When ordered Mg0.4Zn0.6O [Imm2, orthorhombic] is calculated with RPBE (remark: doubtful: it includes the strain energy of another functional's geometry), the formation energy per atom is -1.76 eV atom⁻¹.

When Mo2Ti2S7Se [P3m1, trigonal] is calculated with MACE-MPA-0 (machine-learned potential) (remark: doubtful: it includes the strain energy of another functional's geometry), the formation energy per atom is -0.92 eV atom⁻¹.

When ordered Ge0.5Si0.5O2 [P21, monoclinic] is calculated with SevenNet-0 (machine-learned potential), the formation energy per atom is -2.25 eV atom⁻¹.

When LiNiP [P4/nmm, tetragonal] is calculated with PBEsol (remark: doubtful: it includes the strain energy of another functional's geometry), the formation energy per atom is -0.63 eV atom⁻¹.

We ran PBE on Hg2BiCl [R3m, rhombohedral] and found that its formation energy per atom is -0.17 eV atom⁻¹.

We ran MACE-MPA-0 (machine-learned potential) on PtWS2Te2 [P3m1, trigonal] (remark: doubtful: it includes the strain energy of another functional's geometry) and found that its formation energy per atom is -0.26 eV atom⁻¹.

When CoNiSi [F-43m, cubic] is calculated with PBE, the formation energy per atom is -0.05 eV atom⁻¹.

When WSn2NbS8 [P3m1, trigonal] is calculated with PBE+D3(BJ), the formation energy per atom is -0.57 eV atom⁻¹.

When BaHfN2 [R3m, rhombohedral] is calculated with MACE-MPA-0 (machine-learned potential), the formation energy per atom is -1.01 eV atom⁻¹.

When PtAgSn2 [P-3m1, trigonal] is calculated with optB86b-vdW, the formation energy per atom is -0.31 eV atom⁻¹.

We ran PET-MAD-S 1.6 (machine-learned potential) on CuGaAl [Fmmm, orthorhombic] and found that its formation energy per atom is -0.08 eV atom⁻¹.

We ran LDA on Nb3TiO8 [P2/m, monoclinic] (remark: doubtful: it includes the strain energy of another functional's geometry) and found that its formation energy per atom is -3.20 eV atom⁻¹.

We ran RPBE on Mg2TiSiO6 [R3] (remark: doubtful: it includes the strain energy of another functional's geometry) and found that its formation energy per atom is -2.56 eV atom⁻¹.

When CSiO4 [C2221, orthorhombic] is calculated with PBE+D3(BJ) (remark: doubtful: it includes the strain energy of another functional's geometry), the formation energy per atom is -1.84 eV atom⁻¹.

We ran PET-OMat-S (machine-learned potential) on AgCu2Sb [F-43m, cubic] and found that its formation energy per atom is 0.22 eV atom⁻¹.

We ran PBE on Nd3Ni13B2 [P6/mmm] and found that its formation energy per atom is -0.37 eV atom⁻¹.

We ran PBE on PtAg [Pm-3m] (remark: doubtful: it includes the strain energy of another functional's geometry) and found that its formation energy per atom is 0.19 eV atom⁻¹.

When RbLiTa2O6 [P4/mmm, tetragonal] is calculated with PBE (remark: doubtful: it includes the strain energy of another functional's geometry), the formation energy per atom is -2.65 eV atom⁻¹.

We ran LDA on ZnSnGe2O4 [I4mm, tetragonal] and found that its formation energy per atom is -1.34 eV atom⁻¹.

We ran PET-OMAD-S (machine-learned potential) on Bi2Te [P4/nmm, tetragonal] (remark: doubtful: it includes the strain energy of another functional's geometry) and found that its formation energy per atom is 0.06 eV atom⁻¹.

We ran PET-OMAD-S (machine-learned potential) on NaBiS2 [Cmmm] and found that its formation energy per atom is -0.77 eV atom⁻¹.

When CoPdSi2 [P21, monoclinic] is calculated with SevenNet-0 (machine-learned potential), the formation energy per atom is -0.51 eV atom⁻¹.

When PbSrTi2O6 [P4mm, tetragonal] is calculated with WC, the formation energy per atom is -2.92 eV atom⁻¹.

We ran SevenNet-0+D3(BJ) (machine-learned potential) on Cd2ZnSe3 [Imm2] and found that its formation energy per atom is -0.60 eV atom⁻¹.

When Sc2GaAl2Sb5 [Imm2, orthorhombic] is calculated with r2SCAN (remark: doubtful: it includes the strain energy of another functional's geometry), the formation energy per atom is -0.39 eV atom⁻¹.

When BiAlPAs [P3m1, trigonal] is calculated with PBEsol, the formation energy per atom is -0.02 eV atom⁻¹.

When Li2InPTe [P4/mmm, tetragonal] is calculated with PBEsol, the formation energy per atom is -0.48 eV atom⁻¹.

We ran MACE-MPA-0 (machine-learned potential) on Ag2Hf2O5 [P4/mmm, tetragonal] and found that its formation energy per atom is -2.29 eV atom⁻¹.

When ZrSiC2 [P3m1] (P3m1 order with 12% unlike pairs) is calculated with PBEsol, the formation energy per atom is -0.07 eV atom⁻¹.

We ran PBE on Ru2AlO4 [Fd-3m, cubic] (remark: doubtful: it includes the strain energy of another functional's geometry) and found that its formation energy per atom is -1.21 eV atom⁻¹.

We ran LDA on MoVSeTe3 [P3m1, trigonal] (remark: doubtful: it includes the strain energy of another functional's geometry) and found that its formation energy per atom is -0.37 eV atom⁻¹.

When RbLaTi2O6 [P4/mmm] is calculated with RPBE, the formation energy per atom is -3.02 eV atom⁻¹.